DFT results

Q: What does PBE+U give for La3Co5HfO14 (P1, no. 1)?
A: The formation energy is -2.49 eV/atom.

Q: What does r2SCAN+rVV10 give for tetradymite-type Sb2SeTe2 (R-3m, no. 166) (remark: doubtful: it includes the strain energy of another functional's geometry)?
A: The formation energy is -0.19 eV/atom.

Q: What does LAK give for AgLiCu2Te2 (P-3m1, no. 164) (remark: doubtful: it includes the strain energy of another functional's geometry)?
A: The formation energy is -0.22 eV/atom.

Q: What does DFT-PBE give for Ta3Co2NiSi3 (P3m1)?
A: The formation energy is -0.33 eV/atom.

Q: What does LAK give for B2 VRu (Pm-3m)?
A: The formation energy is -0.32 eV/atom.

Task: estimate the rev-vdW-DF2 result for Ge2Sb2O5 (P-3m1, no. 164).
Answer: formation energy -0.93 eV/atom

Task: estimate the DFT-PBE result for Ga4Sb3P (P-43m, no. 215).
Answer: formation energy -0.18 eV/atom

Q: What does PET-OMat-S (machine-learned potential) give for Y2NAs (P3m1, no. 156)?
A: The formation energy is -1.14 eV/atom.

Q: What does r2SCAN+rVV10 give for ZrSnTe4 (P-3m1, no. 164)?
A: The formation energy is -0.60 eV/atom.

Q: What does DFT-PBE give for KLaSTe (R3m, no. 160)?
A: The formation energy is -1.68 eV/atom.

Task: estimate the DFT-PBEsol result for Li4CaHgSn2 (R-3m, no. 166) (remark: doubtful: it includes the strain energy of another functional's geometry).
Answer: formation energy -0.44 eV/atom

Q: What does PET-OMAD-S (machine-learned potential) give for AgMo3 (Pm-3m, no. 221)?
A: The formation energy is 0.42 eV/atom.

Q: What does vdW-DF-cx give for Bi2IrAlO6 (P4/mmm, no. 123)?
A: The formation energy is -1.54 eV/atom.

Task: estimate the PBE+U result for Li5Fe2V5O12 (C2, no. 5).
Answer: formation energy -2.29 eV/atom

Task: estimate the PBE+U result for LiCoTaO4 (P4_322, no. 95).
Answer: formation energy -2.61 eV/atom

Q: What does PET-OMAD-S (machine-learned potential) give for WMo (Cmmm, no. 65)?
A: The formation energy is 0.00 eV/atom.